RPBE//rev-vdW-DF2 run on HCOOH* dissociation to COOH* and H* on the Ir(111) surface with 1.9 preadsorbed EtCp ligands per nm², supercell area of 1.61 nm² (remark: not checked against measurements) finished: reaction energy (each species adsorbed separately) = -0.75 eV
rev-vdW-DF2//r²SCAN+rVV10 run on α-cristobalite SiO2(101) with 4.9 single silanols per nm², reaction Si-O-H* + SiH3(NiPr2) → Si-O-SiH3* + HNiPr2 (next cycle's ligand exchange; following O-H* + SiCl4 → O-SiCl3* + HCl and then O-SiCl3* + H2O → O-SiCl2(OH)* + HCl and then O-SiCl2(OH)* + H2O → O-SiCl(OH)2* + HCl and then O-SiCl(OH)2* + H2O → O-Si(OH)3* + HCl; the grafted Si is bonded to one O of the surface), 1.63 nm² cell (remark: not checked against measurements; the by-product is still bonded) finished: reaction energy (from the separated reactants to the adsorbed products, before desorption) = -0.62 eV, desorption energy of the gaseous product = 0.02 eV
rev-vdW-DF2 run on elementary step SiH₄* → SiH₃* + H* on the Si termination of Mo₃Si(110) at 7.4 nm⁻² Br precoverage, supercell area of 1.35 nm² (remark: not checked against measurements; the layer rearranges into a higher form than its reference, and a lower one may exist; an adsorbed state may be short-lived) finished: reaction energy (each species adsorbed separately) = 0.33 eV
rev-vdW-DF2 run on the reaction MoBr4* + SiCl3* → MoBr3* + SiBrCl3* on Si-terminated hexagonal MoSi2(10-11) (remark: this method puts whole depositions too far uphill; the surface itself rearranges) finished: reaction energy (each species adsorbed separately) = 0.40 eV
r²SCAN+rVV10//rev-vdW-DF2 run on reaction Rh(acac)(cod)* + O* → Rh(acac)* + cyclo[CH(O)CH2CH2CHCHCH2CH2CH]* on Rh(100), acac: acetylacetonate, cod: 1,5-cyclooctadiene (remark: this method puts whole depositions too far uphill) finished: reaction energy (each species adsorbed separately) = 0.24 eV
r²SCAN+rVV10 run on otherwise H-covered Si(110), reaction Ge2H5* + H* → GeH2* + GeH4(g) (elimination from an adsorbed fragment; the group's GeH3 leaves with the other site's H, and its Ge atom bonds to that site) at two bonded surface atoms (Ge-Ge2H5 and Ge-H), 1.25 nm² cell (remark: not checked against measurements) finished: reaction energy (to the separated products) = 1.76 eV, reaction energy (to the adsorbed products, before desorption) = 1.59 eV, desorption energy of the gaseous product = 0.17 eV
RPBE//rev-vdW-DF2 run on the reaction AlBrI2* → AlBrI* + I* on Al-terminated D023-ZrAl3(110) (remark: this method puts whole depositions too far uphill) finished: reaction energy (each species adsorbed separately) = -0.28 eV
RPBE//rev-vdW-DF2 run on AlH(CH₃)₂ + Ti(CH₃)Cl₃ → AlH(CH₃)₂Cl + Ti(CH₃)Cl₂ reaction with all species adsorbed on Al-terminated Al₃Ti(110) (remark: this method puts whole depositions too far uphill) finished: reaction energy (each species adsorbed separately) = 0.29 eV